First-principles data

[ωB97M-V/SMD//B3LYP-D4 with no outer waters] aqueous-phase [Ti(NH3)(H2O)5]3+, octahedral, doublet: IAO partial charge of Ti = 1.52 e, intrinsic atomic orbital charge on the ammonia ligand = 0.27 e, IAO charge per coordinated H2O (avg.) = 0.24 e, net atomic charge of the most positive H from IAO population analysis = 0.455 e, Ti atomic spin density = 0.99
[PBE0-D3(BJ)//ωB97X-D3(BJ)] dissociative ionization of gaseous YOF into YO + F⁺ + 2 e⁻ by electron impact (remark: not checked against measurements): 0 K thermochemical limit for the reaction = 23.22 eV
[r2SCAN+rVV10//rev-vdW-DF2] reaction Ru(chd)(CO)3* → Ru(chd)(CO)2* + CO* on Al-terminated RuAl(100), chd: 1,3-cyclohexadiene (remark: the same calculation in rev-vdW-DF2 missed its lab check; DFT didn't follow the whole path): TS energy vs. gas-phase reactant = -0.90 eV
[rev-vdW-DF2//r2SCAN+rVV10] bare Pt(111), reaction Si(nPr)(OMe)3 → Si(nPr)(OMe)2* + OMe* (Si(nPr)(OMe)3 = trimethoxy(propyl)silane), 1.07 nm² cell (remark: not checked against measurements; its electronic state is in doubt): reaction energy to the adsorbed products, relative to the separated reactants = -0.39 eV
[transition-state theory on ωB97M-V//r2SCAN+rVV10] hydroxylated (101) surface of α-cristobalite SiO2, 4.9 OH nm⁻², all single silanols, reaction O-SiHCl2* + NH3 → O-SiHCl(NH2)* + HCl (co-reactant's ligand exchange; following O-H* + SiHCl3 → O-SiHCl2* + HCl; the grafted Si is bonded to one O of the surface), 1.63 nm² cell (remark: r2SCAN+rVV10 missed its lab check on barriers; the products lie above the transition state): log k (base 10, s⁻¹) referenced to the adsorbed state, T = 300 °C = 7.8, log k (base 10, s⁻¹) referenced to the adsorbed state, T = 400 °C = 8.5
[RPBE//rev-vdW-DF2] surface reaction HCOOH(ads) + I(ads) → HCOO(ads) + HI(ads) on Cu(111) (remark: not checked against measurements): reaction energy for separately adsorbed reactants and products = 1.28 eV
[r2SCAN+rVV10] lanthanum-doped Hf0.5Zr0.5O2, monoclinic P21/c polymorph, 6.25% cation-site substitution, 1.56% of O sites vacant as compensation, clamped to the polar phase's (001) plane at +2% biaxial strain, in its own lowest orientation, one quasi-random Hf15Zr15La2O63 cell: mean Born effective charge on La atoms = 4.32 e, mean Born effective charge on Hf atoms = 5.16 e, mean Born effective charge on Zr atoms = 5.23 e, mean Born effective charge on O atoms = -2.61 e
[RPBE] atomic O adsorbed on bare NiSi(010), in the setting Pnma, whose b is the shortest axis, coverage 0.89 per nm² (remark: the thin slab distorts; the surface is metastable, as it has a lower form; a bond of the surface opens): shortest bond length between an O atom of the adsorbate and an Si atom of the surface = 1.73 angstrom
[DFT (PBEsol)] Ru (P63/mmc), solute Ag on the (0001) surface, unreconstructed, with the A step (close-packed, with a square microfacet), on the vicinal (01-19) surface with terraces 10.5 Å wide on average, between A and B steps in turn, one Ag per 8.1 Å of step, with Ag as an adatom on the terrace, in an hcp hollow (remark: not checked against measurements; on a coarse k-mesh): relative energy (lowest-energy terrace adatom site set to zero) = 0.01 eV
[B3LYP-D4/C-PCM] transition state of the first step in aqueous-phase Si-O cleavage of the SiO2 model compound Si(OH)3-OSiH3 by F⁻, no further explicit waters, etchant at 1 mol/L, associative path; at this point: Si-F forms: r(Si–O_leaving) = 1.649 angstrom, absolute value of the imaginary frequency = 146 cm-1, silicon–fluorine separation along the forming bond = 2.353 angstrom, entering group–reaction centre–leaving group angle = 180 degrees
[r2SCAN ΔSCF on r2SCAN+rVV10 geometries] β-Si3N4(0001) surface with 6.0 NH2 and 6.0 NH groups per nm², C atom (in C13H17HfO; bonded to 3 C and Hf; one of 2 alike) of the adsorbed product of the step N-H* + Hf(MeCp)2Me(OMe) → N-Hf(MeCp)2(OMe)* + CH4, coverage 0.67 per nm² (remark: its lab check passed, but had no case like this; the product may have lower forms): binding energy E_b of the carbon 1s level with respect to the vacuum level of the surface without adsorbates (calibrated to one measured line) = 289.08 eV
[DLPNO-CCSD(T)/CBS//B3LYP-D4 plus ωB97M-V/SMD solvation] the aqueous cleavage of the Si-Si bond of SiH(NH2)2-SiH3 (a cluster model of silicon-rich nitride) by OH⁻, 3 further explicit waters, etchant at 1 mol/L, associative path (remark: this method missed its lab check): relative Gibbs energy of the post-reaction complex (25 °C, separated reactants as zero) = -100.3 kJ/mol